Calculated properties

## CoF₃ (space group I4/mcm), transition: Néel
r2SCAN+U fit to orders, mean field results
T_N^MF (total-energy mapping): 788 K

## Rb₂NiMnCl₆ (space group P4/mmm)
r2SCAN+U+rVV10 fit to orders, mean field results
T_N^MF (total-energy mapping): 370 K

## KLaBiFeO₆ (space group C2/c), transition: Néel
r2SCAN+U fit to orders results
T_N^MF (total-energy mapping): 224 K
Curie–Weiss temperature Θ_CW from exchange parameters fitted to magnetic orderings: -494 K
magnon bandwidth W from a fit to the energies of magnetic configurations: 43 meV

## MnS (space group P6₃/mmc)
r2SCAN+rVV10 fit to orders, mean field results
T_N^MF (total-energy mapping): 789 K

## CoF₂ (space group P4₂/mnm), transition: Néel
r2SCAN+U fit to orders, mean field results
T_N^MF (total-energy mapping): 40 K

## Cs2MnO2 (space group I4/mmm), transition: Néel
r2SCAN+rVV10 fit to orders, mean field results
T_N^MF (total-energy mapping): 287 K

## LiCrTcO₄ (space group Cmc2₁), transition: Néel
r2SCAN+U fit to orders results
T_N^MF (total-energy mapping): 402 K
Curie–Weiss temperature Θ_CW from exchange parameters fitted to magnetic orderings: -471 K
magnon bandwidth W from a fit to the energies of magnetic configurations: 99 meV
spin-wave velocity v_sw from exchange constants fitted to different magnetic orders: 1.0 km s⁻¹

## Ra2BiCoO6 (space group I4/mmm), transition: Néel
r2SCAN+U fit to orders results
T_N^MF (total-energy mapping): 301 K
Curie–Weiss temperature Θ_CW from exchange parameters fitted to magnetic orderings: -557 K
magnon bandwidth W from a fit to the energies of magnetic configurations: 60 meV
spin-wave velocity v_sw from exchange constants fitted to different magnetic orders: 39.0 km s⁻¹

## Ba₆FeO₇ (space group Immm), transition: Néel
r2SCAN+U fit to orders, mean field results
T_N^MF (total-energy mapping): 300 K

## Na₂RuSbO₆ (space group R3̄), transition: Néel
r2SCAN fit to orders results
T_N^MF (total-energy mapping): 1076 K
Curie–Weiss temperature Θ_CW from exchange parameters fitted to magnetic orderings: -1076 K
magnon bandwidth W from a fit to the energies of magnetic configurations: 202 meV
spin-wave velocity v_sw from exchange constants fitted to different magnetic orders: 69.8 km s⁻¹

## SrMnP₂ (space group Cmme), transition: Néel
r2SCAN fit to orders, mean field results
T_N^MF (total-energy mapping): 1510 K

## double perovskite Sr₂FeSbO₆ (space group P2₁/c), transition: Néel
r2SCAN+U fit to orders results
T_N^MF (total-energy mapping): 780 K
Curie–Weiss temperature Θ_CW from exchange parameters fitted to magnetic orderings: -880 K
magnon bandwidth W from a fit to the energies of magnetic configurations: 82 meV
spin-wave velocity v_sw from exchange constants fitted to different magnetic orders: 32.7 km s⁻¹

## Cs₂Co₂O₅ (space group P3̄c1), transition: Néel
r2SCAN fit to orders results
T_N^MF (total-energy mapping): 2415 K
Curie–Weiss temperature Θ_CW from exchange parameters fitted to magnetic orderings: -2296 K
magnon bandwidth W from a fit to the energies of magnetic configurations: 339 meV
spin-wave velocity v_sw from exchange constants fitted to different magnetic orders: 111.0 km s⁻¹

## Sr2La2Ni2O7 (space group C2/m), transition: Néel
r2SCAN+U fit to orders, mean field results
T_N^MF (total-energy mapping): 443 K

## Sr₂FeInO₅ (space group Ima2), transition: Néel
r2SCAN fit to orders results
T_N^MF (total-energy mapping): 716 K
Curie–Weiss temperature Θ_CW from exchange parameters fitted to magnetic orderings: -729 K
magnon bandwidth W from a fit to the energies of magnetic configurations: 73 meV
spin-wave velocity v_sw from exchange constants fitted to different magnetic orders: 32.2 km s⁻¹

## cubic perovskite TlMnCl₃
r2SCAN+U+rVV10 fit to orders, mean field results
T_N^MF (total-energy mapping): 174 K

## CsVH₃ (space group P6₃/mmc), transition: Néel
r2SCAN+rVV10 fit to orders, mean field results
T_N^MF (total-energy mapping): 1481 K

## MnO (space group Cmc2₁), transition: Néel
r2SCAN+U fit to orders results
T_N^MF (total-energy mapping): 410 K
Curie–Weiss temperature Θ_CW from exchange parameters fitted to magnetic orderings: -1083 K
magnon bandwidth W from a fit to the energies of magnetic configurations: 76 meV
spin-wave velocity v_sw from exchange constants fitted to different magnetic orders: 16.0 km s⁻¹
expt.: MnO (fcc, Fm-3m): Curie-Weiss temperature -610 K

## Cs₃Ni₂I₇ (space group I4/mmm), transition: Néel
r2SCAN+rVV10 fit to orders, mean field results
T_N^MF (total-energy mapping): 760 K

## FeGeF8 (space group C2/m), transition: Néel
r2SCAN+U fit to orders, mean field results
T_N^MF (total-energy mapping): 29 K

## FeOF (space group Pmn2₁), transition: Néel
r2SCAN fit to orders, mean field results
T_N^MF (total-energy mapping): 1088 K

## LiMnAs (space group P4/nmm), transition: Néel
r2SCAN+rVV10 fit to orders, mean field results
T_N^MF (total-energy mapping): 1361 K

## Fe2O(AsO4) (space group C2/c), transition: Néel
r2SCAN+U fit to orders results
T_N^MF (total-energy mapping): 427 K
Curie–Weiss temperature Θ_CW from exchange parameters fitted to magnetic orderings: -86 K
magnon bandwidth W from a fit to the energies of magnetic configurations: 69 meV
spin-wave velocity v_sw from exchange constants fitted to different magnetic orders: 11.6 km s⁻¹

## K₂OsTaO₆ (space group Fm3̄m), transition: Néel
r2SCAN fit to orders results
T_N^MF (total-energy mapping): 401 K
Curie–Weiss temperature Θ_CW from exchange parameters fitted to magnetic orderings: -1141 K
magnon bandwidth W from a fit to the energies of magnetic configurations: 116 meV